First-principles data

mBEEF gives CaCu [#221] a density of states within about 0.2 eV of the Fermi level of 0.780 states/eV per atom and a mean Fermi velocity of 5.996 10⁵ m/s. DFT-PBEsol gives CsZn4N2As [P4/mmm] a volume of 17.1 Å³ per atom. DFT (r2SCAN) predicts that FePdNi$_{6}$ [#123] has an elastic constant C13 of 173.5 GPa, an elastic constant C33 of 276.3 GPa, an elastic constant C44 of 130.0 GPa, a largest spin moment on one atom of 3.184 μB, an orbital moment of the most magnetic element of 0.049 μB and a Poisson's ratio (Hill average) of 0.307. r2SCAN+D3(BJ)-ATM predicts that La$_{2}$Rh$_{3}$Hg [#166] has a volume of 19.9 Å³ per atom. DFT-PBEsol gives MoRu$_{12}$ [#204] (ε$_{biax}$ = -0.75% in the (001) plane) a volume of 13.8 Å³ per atom. DFT-PBEsol predicts that CsRbCa$_{2}$P$_{2}$ [#99] has a hole mass (harmonic mean over directions) of 0.797 m_e. DFT-PBEsol gives Sr$_{2}$CaRuO$_{6}$ [#87] (ε$_{biax}$ = -0.8% in the (001) plane) a density of states within about 0.2 eV of the Fermi level of 0.400 states/eV per atom, a spin polarisation near the Fermi level of 81.19 %, a largest spin moment on one atom of 1.242 μB, an energy relative to the unstrained cell of 1.187 meV/atom and a mean in-plane stress, positive in tension of -1.653 GPa. LAK predicts that CoFeBi$_{2}$O$_{8}$ [#65] (at 3 gigapascals) has a net moment of 0.43 μB per atom. PET-OMat-S (machine-learned potential) gives MgAg$_{2}$SnSe$_{4}$ [#121] a bulk modulus of 44 GPa. r2SCAN+rVV10 predicts that SnGe$_{3}$Se$_{3}$Te [#6] (sheared by +3.38% between the [010] and [100] axes) has a computed band gap of 0.64 eV. optB88-vdW gives Ga$_{2}$Al$_{4}$AsSb$_{5}$ [#25] (remark: doubtful: it includes the strain energy of another functional's geometry) an energy of formation of -0.26 eV per atom. DFT-PBEsol gives NpAsS [#129] ((001) in-plane biaxial strain of +1.5%, no out-of-plane cell relaxation) a mean distance to the nearest neighbour of 2.733 Å, a shortest distance from S to its first shell of neighbours of 2.736 Å and a longest distance from S to its first shell of neighbours of 2.775 Å.